Simulation summary

We ran PBEsol on Mg$_2$SeTe (P4/mmm) and found that its speed of sound (shear waves, polycrystal) is 2.859 km/s and its elastic Debye temperature θ$_D$ is 330.8 K.

When SnPb$_3$STe$_2$Se (Pm) is calculated with PBEsol, the speed of sound (shear waves, polycrystal) is 1.716 km/s and the elastic Debye temperature θ$_D$ is 183.1 K.

We ran BEEF-vdW on Sc2InAlN4 (C2/m) and found that its speed of sound (shear waves, polycrystal) is 4.674 km/s and its elastic Debye temperature θ$_D$ is 689.8 K.

We ran r2SCAN on EuCa$_3$Zn$_2$ (P4mm) and found that its speed of sound (shear waves, polycrystal) is 2.205 km/s and its elastic Debye temperature θ$_D$ is 231.9 K.

We ran PBEsol on orthorhombic YInO$_3$ and found that its speed of sound (shear waves, polycrystal) is 2.981 km/s and its elastic Debye temperature θ$_D$ is 425.4 K.

We ran MACE-MPA-0 (machine-learned potential) on TiMn3Au8 (Immm) and found that its speed of sound (shear waves, polycrystal) is 1.834 km/s and its elastic Debye temperature θ$_D$ is 237.4 K.

We ran PBEsol on Cs$_2$Rb$_2$NaAg$_3$S$_4$ (Fmm2) and found that its speed of sound (shear waves, polycrystal) is 1.617 km/s and its elastic Debye temperature θ$_D$ is 180.7 K.

When AgAlSiTeSe$_3$ (P1) is calculated with PET-OMAD-S (machine-learned potential), the speed of sound (shear waves, polycrystal) is 1.985 km/s and the elastic Debye temperature θ$_D$ is 224.2 K.

We ran PET-OMAD-S (machine-learned potential) on Ca$_3$CdF$_8$ (Pm-3m) and found that its speed of sound (shear waves, polycrystal) is 3.069 km/s and its elastic Debye temperature θ$_D$ is 432.8 K.

When MoCo2NiAl2 (I4mm) is calculated with EAM (force field), the speed of sound (shear waves, polycrystal) is 2.300 km/s and the elastic Debye temperature θ$_D$ is 321.2 K.

We ran PET-MAD-S 1.6 (machine-learned potential) on CdInGaSnAs$_4$ (I-4) and found that its speed of sound (shear waves, polycrystal) is 2.195 km/s and its elastic Debye temperature θ$_D$ is 243.4 K.

When Zn$_4$Al$_3$GaP$_4$O$_4$ (P1) is calculated with MACE-MPA-0 (machine-learned potential), the speed of sound (shear waves, polycrystal) is 2.984 km/s and the elastic Debye temperature θ$_D$ is 397.8 K.